First-principles data

- CuMnGaS3 (P1), neutral S vacancy (next to 1 Cu, 1 Ga and 2 Mn), 36-atom cell: SOGGA calculated largest energy gap near the Fermi level 0.547 eV, calculated highest occupied to lowest unoccupied eigenvalue gap 0.547 eV
- PtSe (P42/m), neutral Ne interstitial defect (Ne_i), calculated in a cell of 32 atoms: B3PW91 calculated largest energy gap near the Fermi level 1.149 eV, calculated highest occupied to lowest unoccupied eigenvalue gap 1.149 eV
- SnGe5Te6 (Pm), Sb dopant on a Ge site (Sb_Ge) (site 3 of 3), 1 in every 10 substituted: DFT-HSE06 calculated largest energy gap near the Fermi level 0.281 eV, calculated highest occupied to lowest unoccupied eigenvalue gap 0.000 eV
- Ni2Ca2OF11 (P1), closely spaced dopants: r²SCAN+rVV10 calculated largest energy gap near the Fermi level 1.079 eV, calculated highest occupied to lowest unoccupied eigenvalue gap 1.079 eV
- In3GaAl2P6 (Pm): revTPSS calculated largest energy gap near the Fermi level 1.492 eV, calculated highest occupied to lowest unoccupied eigenvalue gap 1.492 eV
- NiNa2O2 (Cmc21), Co dopant on a Ni site (Co_Ni), 1 in every 6 substituted: r²SCANh (remark: doubtful: the run may have ended in a false, metastable or unconverged electronic or spin state) calculated largest energy gap near the Fermi level 2.389 eV, calculated highest occupied to lowest unoccupied eigenvalue gap 2.389 eV, total spin magnetic moment of the cell 1 μ_B, maximum spin magnetic moment on a single atom 1.012 μ_B
- Al2ZnSe3Te (P1), Cu dopant on a Zn site (Cu_Zn), 1 in every 5 substituted: RS-DDH calculated largest energy gap near the Fermi level 1.957 eV, calculated highest occupied to lowest unoccupied eigenvalue gap 0.900 eV, total spin magnetic moment of the cell 1 μ_B, maximum spin magnetic moment on a single atom 0.272 μ_B
- Sn3HfS3Se5 (P3m1): HSE06+D3(BJ) calculated largest energy gap near the Fermi level 1.053 eV, calculated highest occupied to lowest unoccupied eigenvalue gap 1.053 eV
- In5P3AsSb (Cm), neutral O interstitial defect (O_i), calculated in a cell of 30 atoms: HISS calculated largest energy gap near the Fermi level 1.103 eV, calculated highest occupied to lowest unoccupied eigenvalue gap 1.103 eV
- diamond-cubic Ge (Fd-3m): DFT-HSE06 calculated largest energy gap near the Fermi level 0.763 eV, calculated highest occupied to lowest unoccupied eigenvalue gap 0.763 eV
- Pb3Hf2SnO9 (P3m1): DFT-r2SCAN calculated largest energy gap near the Fermi level 3.546 eV, calculated highest occupied to lowest unoccupied eigenvalue gap 3.546 eV
- Ga3Al2N2P3 (Cm): DFT-HSE06 calculated largest energy gap near the Fermi level 0.917 eV, calculated highest occupied to lowest unoccupied eigenvalue gap 0.917 eV
- WSe2 (tungsten diselenide), Sc dopant on a W site (Sc_W) in a sheet, Sc doping level: 8.33%: DFT-HSE06 calculated largest energy gap near the Fermi level 1.023 eV, calculated highest occupied to lowest unoccupied eigenvalue gap 0.000 eV
- TiSc2O5 (Cmc21): DD-RSH-CAM calculated largest energy gap near the Fermi level 6.622 eV, calculated highest occupied to lowest unoccupied eigenvalue gap 6.622 eV
- AlSeAt (C2/m), neutral At self-interstitial (At_i), calculated in a cell of 36 atoms: DD-PBE0 (remark: doubtful) calculated largest energy gap near the Fermi level 1.353 eV, calculated highest occupied to lowest unoccupied eigenvalue gap 1.353 eV
- SrAgCrSe3 (P21/m), Br substituting for Se (next to 3 Ag and 1 Cr), 16.7% Br: DFT-HSE06 calculated largest energy gap near the Fermi level 0.436 eV, calculated highest occupied to lowest unoccupied eigenvalue gap 0.436 eV, total spin magnetic moment of the cell 7 μ_B, maximum spin magnetic moment on a single atom 3.663 μ_B
- ZnCd5Se5Te (P3), neutral Te on the Cd site (Te_Cd) (site 3 of 3), calculated in a cell of 36 atoms: DD-r²SCANH calculated largest energy gap near the Fermi level 1.720 eV, calculated highest occupied to lowest unoccupied eigenvalue gap 1.720 eV
- NiScF5 (C2/c), neutral F monovacancy (V_F) (3-fold site), calculated in a cell of 28 atoms: HSE03 (remark: not the ground state) calculated largest energy gap near the Fermi level 2.730 eV, calculated highest occupied to lowest unoccupied eigenvalue gap 2.730 eV, total spin magnetic moment of the cell 7 μ_B, maximum spin magnetic moment on a single atom 1.803 μ_B
- ordered In0.625Ga0.375N (Pm): DD-r²SCANH calculated largest energy gap near the Fermi level 1.444 eV, calculated highest occupied to lowest unoccupied eigenvalue gap 1.444 eV
- tetragonal strontium hafnate (I4/mcm), Mo dopant on a Sr site (Mo_Sr), 1 in every 8 substituted: DFT-HSE06 (remark: doubtful) calculated largest energy gap near the Fermi level 1.871 eV [lab value: undoped SrHfO3 (cubic perovskite, Pm-3m): band gap 6.1 eV]
- VLiN2 (I-42d): DFT (LDA) calculated largest energy gap near the Fermi level 1.327 eV, calculated highest occupied to lowest unoccupied eigenvalue gap 1.327 eV
- MgCN2 (R-3m): DFT-HSE06 calculated largest energy gap near the Fermi level 5.091 eV, calculated highest occupied to lowest unoccupied eigenvalue gap 5.091 eV
- FeInBi2O6 (R3): WC calculated largest energy gap near the Fermi level 0.858 eV, calculated highest occupied to lowest unoccupied eigenvalue gap 0.858 eV
- NbVO5 (Pnma), Ru substituting for Nb, 1 in 4: DD-RSH-CAM (remark: doubtful: the moment doesn't fit the electron count, so bands are partly filled on this k-mesh) calculated largest energy gap near the Fermi level 0.676 eV, calculated highest occupied to lowest unoccupied eigenvalue gap 0.000 eV, total spin magnetic moment of the cell 2 μ_B, maximum spin magnetic moment on a single atom 1.318 μ_B